The Nb-Y pair (Nb<sub>Zr</sub>–Y<sub>Zr</sub>) in monoclinic ZrO<sub>2</sub> (lowest-energy configuration for each charge state) was studied in HSEsol (remark: not checked against measurements), where its V<sub>rel</sub> (q = 0) equals 1.9 Å^3, its biaxial strain coefficient of the formation energy, (001) plane, tensile strain positive, charge state q = 0 equals -28 meV/% and its dE_f/dε (uniaxial stress ∥ [100], tensile ε > 0, q = 0) equals -9 meV/%.
Within r2SCAN, substitutional Ta on the Ge site (Ta<sub>Ge</sub>) in tetragonal GeO<sub>2</sub> (lowest-energy configuration for each charge state) (remark: not checked against measurements) is found to have a V<sub>rel</sub> (q = 0) of 8.4 Å^3.
Substitutional Fe on the Sn site (Fe<sub>Sn</sub>) in rutile SnO<sub>2</sub> (lowest-energy configuration for each charge state) was studied in r2SCAN (remark: not checked against measurements), where its relaxation volume of the defect with charge +1, electron chemical potential at the VBM equals -10.0 Å^3 and its relaxation volume at charge +1, Fermi level at the bottom of the conduction band equals -1.4 Å^3.
Within HSE06, the C-C pair (C<sub>Al</sub>–C<sub>O</sub>) in α-Al<sub>2</sub>O<sub>3</sub> in No. 167 (lowest-energy configuration for each charge state) (remark: not checked against measurements) is found to have a V<sub>rel</sub> (q = 0) of 3.1 Å^3.
B bound to the C vacancy in hexagonal Ta<sub>2</sub>AlC (tantalum aluminum carbide) in No. 194 (B coordinated by 6 Ta) was studied in r2SCAN (remark: rough, from a coarse k-mesh), where its relaxation volume equals 1.0 Å^3.
Be on Ga's site next to C on O's site in beta-Ga2O3 in C2/m (in its lowest form at each charge) was studied in HSE06 (remark: not checked against measurements), where its relaxation volume of the defect with charge +3, electron chemical potential at the VBM equals 6.0 Å^3, its relaxation volume at charge +3, Fermi level at the bottom of the conduction band equals 28.2 Å^3, its ∂E^f/∂ε<sub>biax</sub>, (001) plane, tensile ε > 0, q = +3, E<sub>F</sub> = VBM equals 102 meV/% and its linear coefficient of E<sub>f</sub>(ε) for uniaxial stress in the [100] direction, ε > 0 in tension, charge state +3, ε<sub>F</sub> at the VBM equals 125 meV/%.
Zr on Si's site next to a vacancy of Si in α-quartz SiO2 in P3221 (in its lowest form at each charge) was studied in DD-r²SCAN (remark: not checked against measurements), where its V<sub>rel</sub> (q = 0) equals 3.0 Å^3, its biaxial strain coefficient of the formation energy, (001) plane, tensile strain positive, charge state q = 0 equals -59 meV/%, its strain derivative of the defect formation energy for uniaxial stress along [100] (tensile strain positive), charge state 0, minimum over defect orientations equals -52 meV/% and its strain derivative of the defect formation energy for uniaxial stress along [100] (tensile strain positive), charge state 0, maximum over defect orientations equals -12 meV/%.
O bound to the Ta vacancy in hexagonal TaSi<sub>2</sub> (tantalum silicide) in No. 180 (O coordinated by 3 Si) was studied in r2SCAN (remark: rough, from a coarse k-mesh), where its relaxation volume equals -0.1 Å^3.